Simulation summary

monoclinic HfO₂ in P2₁/c, carbon on the oxygen site (C_{O}), O site with 3 Hf ligands, mean bond length 2.08 Å, net spin moment 0 μB when the charge is +2 and 1 μB when it is +1, metastable geometry at charge +2
functional: HSE
remark: one charge is never the lowest (negative U); the spin is unsure; a lower electronic state was found; such values missed their lab check
Franck–Condon relaxation energy in charge state +2 after a vertical transition from charge state +1: 1.25 eV
Huang–Rhys factor in charge state +2, starting from the geometry of charge state +1: 31
effective vibrational energy ħΩ of the charge +2 state along the +2/+1 configuration coordinate: 35 meV
Franck–Condon relaxation energy in charge state +1 after a vertical transition from charge state +2: 1.23 eV
Huang–Rhys factor in charge state +1, starting from the geometry of charge state +2: 32
effective vibrational energy ħΩ of the charge +1 state along the +2/+1 configuration coordinate: 33 meV